{"formula": "rhombohedral NaTaN2", "sg": "R-3m", "case": "(10-17) slab", "xc": "DFT (r2SCAN)", "surface energy [J/m^2]": 1.06}
{"formula": "ScTi5N4", "sg": "Pmmm", "case": "(011) surface", "xc": "DFT (r2SCAN)", "surface energy [J/m^2]": 2.38}
{"formula": "Bi3Mg2Br4", "sg": "P3", "xc": "hybrid DFT (HSE06)", "computed Eg^dir [eV]": 0.66}
{"formula": "Lu9V6C14", "sg": "C2/m", "xc": "DFT (r2SCAN)", "volume [Å³/atom]": 12.4}
{"formula": "orthorhombic Ni7AlP", "sg": "Pmmm", "case": "(115) slab", "xc": "RPBE", "remark": "relaxed again to a volume 10% larger than its try's", "nitrogen adsorption energy calculated with the RPBE functional [eV]": -0.08, "oxygen adsorption energy calculated with the RPBE functional [eV]": -0.06, "RPBE adsorption energy of N relative to that of O [eV]": -0.02}
{"formula": "tetragonal Sr2TaO4", "sg": "I4/mmm", "xc": "r²SCAN+rVV10", "bulk modulus K [GPa]": 150}
{"formula": "trigonal CsHf9N12", "sg": "P31m", "xc": "DFT (r2SCAN)", "E_f [eV per atom]": -1.73}
{"formula": "monoclinic MgBeSi2P4", "sg": "Pc", "xc": "HSEsol", "E_f [eV per atom]": -0.43}
{"formula": "NdInO3", "sg": "Pnma", "xc": "DFT (r2SCAN)", "static relative permittivity": 20.8}
{"formula": "tetragonal Hf3Pt2CuIn2Sb", "sg": "I-4m2", "xc": "hybrid DFT (HSE06)", "computed band-gap energy [eV]": 0.47}
{"formula": "CsNb3O6", "sg": "P-62m", "xc": "hybrid DFT (HSE06)", "computed Eg^dir [eV]": 0.97}
{"formula": "Y7Ni4Sb3Te6", "sg": "P31m", "xc": "hybrid DFT (HSE06)", "computed band-gap energy [eV]": 0.45}
{"formula": "tetragonal ordered Na0.5Li0.5La3Co2ZnB2", "sg": "P4mm", "xc": "r²SCAN+rVV10", "volume [Å³/atom]": 20.6}
{"formula": "Cs2AgYCl6", "sg": "Fm-3m", "case": "(110) surface, against: InP", "xc": "band alignment (HSE06, as a correction to r²SCAN+rVV10)", "remark": "about 1.4 eV less on a face of like energy", "HSE06 hole injection barrier from InP at the lowest-energy surface [eV]": 1.97, "HSE06 min(CBO, VBO) vs. InP [eV]": 1.97}
{"formula": "Re3B4", "sg": "P63/mmc", "xc": "DFT (r2SCAN)", "E_f [eV per atom]": -0.41}
{"formula": "monoclinic LaAl3O6", "sg": "C2/c", "xc": "hybrid DFT (HSE06)", "computed band-gap energy [eV]": 5.73}
{"formula": "L10 FeNi", "sg": "P4/mmm", "xc": "DFT (r2SCAN)", "largest atomic magnetic moment [μB]": 2.95, "magnetization [T]": 1.85, "magnitude of the spin polarisation of the Fermi-level density of states [%]": 55, "energy advantage of parallel spin alignment over the best alternative arrangement [meV per magnetic atom]": 137, "experiment": "Fe0.5Ni0.5 (alloy, Fm-3m): ordered moment 2.54 μB (single crystal, for Fe, 300 K, disordered, neutron scattering); FeNi (Fm-3m): saturation magnetisation 1.6 T (nominal composition, typical value)"}
{"formula": "tetragonal Cu16Zn8Si7PoTe32", "sg": "P-42m", "xc": "HSEsol", "density ρ [g/cc]": 5.92}
{"formula": "monoclinic Cd2Zn5Cl12", "sg": "Cm", "xc": "r²SCAN+rVV10", "density ρ [g/cc]": 3.46, "signed distance to the hull of all other phases (positive above) [meV atom⁻¹]": 37, "E_coh [eV per atom]": 2.72}
{"formula": "cubic Cs4SnS4", "sg": "P-43n", "xc": "r²SCAN+rVV10", "G-modulus [GPa]": 6, "tensile modulus [GPa]": 16}
{"formula": "hexagonal ScCuSb", "sg": "P6_3mc", "xc": "DFT (PBEsol)", "density ρ [g/cc]": 6.49, "signed distance to the hull of all other phases (positive above) [meV atom⁻¹]": 52, "D(EF) [per eV per atom]": 0.32}
{"formula": "orthorhombic CsPrTeBr2", "sg": "Pnma", "case": "(101) slab, against: GaAs", "xc": "band alignment (HSE06, as a correction to r²SCAN+rVV10)", "remark": "4f levels left out", "HSE06 conduction band offset relative to GaAs for the most stable surface [eV]": 0.95, "HSE06 hole injection barrier from GaAs at the lowest-energy surface [eV]": 0.30, "HSE06 min(CBO, VBO) vs. GaAs [eV]": 0.30}
{"formula": "ThAgAsO", "sg": "P4/mmm", "xc": "DFT (r2SCAN)", "volume [Å³/atom]": 18.6}
{"formula": "monoclinic ordered CaHf0.5Ti0.5O3", "sg": "P2_1/c", "case": "V_O^{×}", "xc": "r²SCAN+U", "vacancy-induced change in total magnetic moment [μB]": 2}